First-principles data

ordered Mg0.6Zn0.4O (R-3m), at 2 gigapascals
functional: PBE
electron effective mass m*: 0.31 m_e

SiO2 (P6222)
functional: PBEsol
electron effective mass m*: 0.52 m_e
measured: SiO2 (amorphous): electron mass = 0.5 m_e (film, tunnelling effective mass, thermally grown thin oxide, Fowler-Nordheim tunnelling)